Computed values

[HSE06] Li₂Tc₂N₃H (space group P6₃/mmc, #194): formation energy = -0.21 eV per atom
[r2SCAN] Mn₂HfSe₄ (space group Cmmm, #65): formation energy = -1.17 eV per atom
[r2SCAN] Mn₅B₃ (space group I4/mcm, #140): formation energy = -0.31 eV per atom
[r2SCAN] SrGaO (space group P2/m): formation energy = -1.81 eV per atom